Simulation summary

Sr5Sn2P6 in Pbam, orthorhombic by HSE06 => theoretical E_g 1.0 eV
NbGa3 in I4/mmm, tetragonal by r2SCAN => theoretical E_g 0.0 eV
Ca3(BO3)P in P63/mmc, hexagonal by HSE06 => theoretical E_g 3.3 eV
ordered Mg0.25Cd0.25Zn0.5S in I-4, tetragonal by DD-r2SCANH with spin-orbit coupling => theoretical E_g 3.9 eV
CsHgI3 in C2/m, monoclinic by G0W0 with spin-orbit coupling => theoretical E_g 3.4 eV
SrGa2P2 in R-3m, rhombohedral by G0W0 with spin-orbit coupling => theoretical E_g 0.7 eV
ordered Mg0.8Cd0.2Se in P3m1, trigonal by HSE06 => theoretical E_g 2.6 eV
NiNbO4 in I41md, tetragonal by HSE06 => theoretical E_g 2.1 eV
Ca2YNbO6 in P21/c, monoclinic by r2SCANh => theoretical E_g 4.9 eV
LiBa2CuN2 in P42/mnm, tetragonal by HSE06 => theoretical E_g 0.0 eV
Ba2SrUO6 in Fm-3m, cubic by HSE06 => theoretical E_g 4.2 eV
La3NS3 in Pnma, orthorhombic by r2SCAN => theoretical E_g 1.7 eV